Simulation summary

formula; system; theory; remark; closest O-Si separation at the solute atom [Å]; closest O-Ti separation at the solute atom [Å]; Bader charge of the O solute [e]; Voronoi cell volume of the O solute [Å^3]
interstitial O at the coincidence interface of C54 TiSi2(001) with N-terminated wurtzite AlN(000-1); energetically most stable site, solute density 1 per 0.79 nm², commensurate at 4:9 surface cells, rotated through 0.1°, AlN lattice strained by 2.5% and 1.9%, axes labelled so a < b < c; r2SCAN; an idealized interface, with no sites tried inside the AlN; 1.69; 2.00; -1.55; 10.6